First-principles data

Task: estimate the HSE result for Ti2Se (P4/nmm).
Answer: density of states within about 0.2 eV of the Fermi energy 0.484 states/eV per atom

Task: estimate the PET-OMat-S (machine-learned potential) result for Al2ZnW (I-4m2, tetragonal) (biaxially strained by +2% in the (001) plane, cell otherwise fixed).
Answer: minimum optical phonon frequency ω_min at the Γ point (imaginary modes negative) 127.2 cm^-1

Q: What does LDA give for WSTe (R3m, rhombohedral)?
A: The cell volume per atom is 20.2 Å³/atom.

Task: estimate the r²SCAN+SOC result for Rh2LaB2O (I4/mmm, tetragonal) (+3% [110]/[001] shear strain).
Answer: density of states within about 0.2 eV of the Fermi energy 0.336 states/eV per atom, E(ε) − E(0) 3.285 meV/atom and σ_shear 2.760 GPa